{"formula": "trigonal GaIn2P3", "sg": "P3m1", "case": "(11-20) face, 6.1 Å thick layer", "xc": "DFT (PBEsol)", "conduction band minimum below the vacuum level [eV]": 4.8}
{"formula": "Zr3NbC4", "sg": "R-3m", "case": "Sn substituting for Nb, 1 in 4", "xc": "DFT (r2SCAN)", "length of lattice vector a [Å]": 3.304, "c-axis length [Å]": 32.30, "⟨dNN⟩ (dopant site, 6-fold coordination) [Å]": 2.341, "lattice volume change on a per-atom basis [%]": 1.160}
{"formula": "tetragonal InCuPt2", "sg": "P4/mmm", "xc": "LAK", "density of states N(E) averaged over approximately EF ± 0.4 eV [states/eV per atom]": 0.264}
{"formula": "rhombohedral Mo2Ta2O11", "sg": "R-3m", "case": "isolated sheet, 1 layer thick", "xc": "PBE+D3(BJ)", "ionization potential (IP) [eV]": 8.6}